DFT results

ωB97X-D3(BJ) gives gaseous CrO2Br⁺ (singlet, cation of: bromodioxochromium) (remark: a ground state's spin is unsure) a vibrational zero-point energy of 0.227 eV.
ωB97X-D3(BJ) gives gaseous BCl2Br⁺ (doublet, cation of: bromodichloroborane) a vibrational zero-point energy of 0.185 eV.